Computed values

| compound | symmetry | case | functional | remark | result |
|---|---|---|---|---|---|
| CoTaSb | F-43m, cubic | neutral Co-on-Ta antisite defect (Co<sub>Ta</sub>), 24-atom cell, from the pure elements | PET-OMat-S (machine-learned potential) | - | E<sub>f</sub> -1.40 eV |
| CsMn2P2 | I4/mmm | (101) surface, 10.9 Å film | PBEsol | - | WF 3.83 eV |
| ordered Sn<sub>0.5</sub>Ge<sub>0.5</sub>O<sub>2</sub> | Cmmm, orthorhombic | - | LDA | - | volume 10.5 Å³ per atom |
| NbTaAsP (100) | Imm2, orthorhombic | 8.4 Å film | PBE | - | DOS near E<sub>F</sub> (about ±0.2 eV) 0.672 states/eV per atom |
| Bi<sub>2</sub>K | I4<sub>1</sub>/amd, tetragonal | substitutional Sr impurity at the K site (Sr<sub>K</sub>), under +3.6% of biaxial strain in the (001) plane, 1 in 8 | r2SCAN | doubtful | energy of substitution -0.51 eV |
| Al<sub>4</sub>Y | Imma, orthorhombic | - | PET-OMat-S (machine-learned potential) | - | arithmetic mean of the Voigt and Reuss shear moduli 46.81 GPa; VRH-averaged elastic modulus E 116.1 GPa; maximum phonon frequency at Γ (simulation cell) 360.1 1/cm |
| AuLi<sub>3</sub> | Fm-3m, cubic | - | PBEsol | - | DOS near E<sub>F</sub> (about ±0.2 eV) 0.334 states/eV per atom; Fermi-surface average of v<sub>F</sub> 7.114 10⁵ m/s |
| Pb4S3O | - | sheet | SCAN | doubtful: it includes the strain energy of another functional's geometry | ΔH<sub>f</sub> -0.45 eV per atom |